Computed values

Calculations on GdNi₂P₂ (I4/mmm, no. 139) (-1.6% strain applied along the [100] axis) with MACE-MPA-0 (machine-learned potential) yield a volume of 14.3 Å³ per atom.

Calculations on Hg2CdTe3 (P-3m1) (on the lattice of Hg2ZnTe3) with r2SCAN yield a mean distance to the nearest neighbour of 2.974 Å and a mean distance from the Cd site to its 6 nearest neighbours of 2.969 Å.